compound, functional, shortest C–Mo bond length between adsorbate and surface [Å], max. C-C bond length (adsorbate) [Å], maximum C–H bond distance in the adsorbate [Å]
CCHCHCHCC on Mo(321), rev-vdW-DF2, 2.02, 1.45, 1.10